Calculated properties

Calculations on Y6Ag3Al (space group P21/m) with r2SCAN yield a plasma energy ħω_p of 1.59 eV, a root-mean-square Fermi velocity of 1.94 ×10⁵ m/s, a product of resistivity and mean free path of 40.3 ×10⁻¹⁶ Ω m², a ħω_p,min of 1.44 eV, a Drude plasma energy (maximum over directions) of 1.67 eV and an electrical resistivity times electron mean free path (ρ·λ) for transport along the best axis of 36.8 ×10⁻¹⁶ Ω m².
Calculations on Y4Rh7P6 (space group Im-3m, cubic) with r2SCAN yield a plasma energy ħω_p of 2.72 eV, a root-mean-square Fermi velocity of 3.36 ×10⁵ m/s and a product of resistivity and mean free path of 23.0 ×10⁻¹⁶ Ω m².
Calculations on Ta3Mn8In (space group P3m1, trigonal) with r2SCAN yield a plasma energy ħω_p of 1.05 eV, a root-mean-square Fermi velocity of 0.97 ×10⁵ m/s, a product of resistivity and mean free path of 48.1 ×10⁻¹⁶ Ω m², a ħω_p,min of 1.00 eV, a Drude plasma energy (maximum over directions) of 1.14 eV and an electrical resistivity times electron mean free path (ρ·λ) for transport along the best axis of 43.9 ×10⁻¹⁶ Ω m².
With r2SCAN, we obtain for Ca2Pd3ZnSn4 (space group P-4m2, tetragonal) a plasma energy ħω_p of 5.28 eV, a root-mean-square Fermi velocity of 7.56 ×10⁵ m/s, a product of resistivity and mean free path of 13.8 ×10⁻¹⁶ Ω m², a ħω_p,min of 4.55 eV, a Drude plasma energy (maximum over directions) of 5.61 eV and an electrical resistivity times electron mean free path (ρ·λ) for transport along the best axis of 11.8 ×10⁻¹⁶ Ω m².
Calculations on PdSe (space group P42/mmc, tetragonal) with r2SCAN yield a plasma energy ħω_p of 1.30 eV, a root-mean-square Fermi velocity of 2.70 ×10⁵ m/s, a product of resistivity and mean free path of 87.3 ×10⁻¹⁶ Ω m², a ħω_p,min of 1.16 eV, a Drude plasma energy (maximum over directions) of 1.53 eV and an electrical resistivity times electron mean free path (ρ·λ) for transport along the best axis of 61.1 ×10⁻¹⁶ Ω m².
With r2SCAN, we obtain for Hf2Co5B4 (space group Fmmm) a plasma energy ħω_p of 3.20 eV, a root-mean-square Fermi velocity of 3.05 ×10⁵ m/s, a product of resistivity and mean free path of 15.9 ×10⁻¹⁶ Ω m², a ħω_p,min of 2.43 eV, a Drude plasma energy (maximum over directions) of 3.96 eV and an electrical resistivity times electron mean free path (ρ·λ) for transport along the best axis of 11.1 ×10⁻¹⁶ Ω m².
Calculations on Mn2Pt2O7 (space group Fd-3m, cubic) with r2SCAN+U yield a plasma energy ħω_p of 1.59 eV, a root-mean-square Fermi velocity of 1.97 ×10⁵ m/s, a product of resistivity and mean free path of 41.5 ×10⁻¹⁶ Ω m² and a transport spin polarization of 100 %.
With r2SCAN, we obtain for TaNi2Ir (space group Cmcm, orthorhombic) a plasma energy ħω_p of 2.10 eV, a root-mean-square Fermi velocity of 2.80 ×10⁵ m/s, a product of resistivity and mean free path of 40.6 ×10⁻¹⁶ Ω m², a ħω_p,min of 1.81 eV, a Drude plasma energy (maximum over directions) of 2.34 eV and an electrical resistivity times electron mean free path (ρ·λ) for transport along the best axis of 24.9 ×10⁻¹⁶ Ω m².